According to DFT-HSE06, BaMg2Au2 [I4/mmm] (-0.75% uniaxial strain along [001]) has a calculated energy gap of 0.00 eV.

According to DFT-PBEsol, cubic lead zirconate has a ΔH<sub>f</sub> of -2.52 eV/atom.